Simulation summary

1. Ge2Si5 [C2/m]: HSE minimum pair distance r_min (H atoms omitted) 2.354 Å